{"compound": "PtTi5O12", "space_group": "F222", "method": "r2SCAN+U", "crystal density [g/cm^3]": 4.98, "energy above the lowest-energy combination of other phases [meV/atom]": 66}
{"compound": "CuAl2PN4", "space_group": "I-4", "system": "(102)-oriented surface", "method": "r2SCAN+rVV10", "surface formation energy [J/m2]": 2.50}
{"compound": "ScHfCuAl3", "space_group": "R3m", "method": "r²SCAN", "net transport spin polarization along the majority-spin direction [%]": -24, "minimum plasma frequency over all directions [eV]": 4.11, "ħω_p (largest principal component) [eV]": 4.24, "bulk resistivity times mean free path, ρ_0λ [10⁻¹⁶ Ω m²]": 13.2, "ρλ along the best axis [10⁻¹⁶ Ω m²]": 12.7, "worst-axis ρλ product [10⁻¹⁶ Ω m²]": 13.4}
{"compound": "B1 CaSe", "method": "r²SCAN", "ΔH_f [eV atom⁻¹]": -2.32, "expt.": "formation enthalpy -364 kJ/mol (cubic)"}
{"compound": "AlSbTeO6", "space_group": "P312", "system": "(10-10)-oriented surface", "method": "r2SCAN+D4", "surface formation energy [J/m2]": 1.01}
{"compound": "Ba3Si6O9N4", "space_group": "P3", "method": "r²SCAN", "ΔH_f [eV atom⁻¹]": -2.64}
{"compound": "Nd6Zn5", "space_group": "Immm", "method": "r2SCAN+rVV10", "atomic volume [Å3/atom]": 25.9}
{"compound": "Nb13O33", "space_group": "C2", "system": "(110)-oriented surface, slab: large", "method": "r²SCAN", "r2SCAN-calculated fluorine adsorption energy ΔE_F [eV]": 0.69}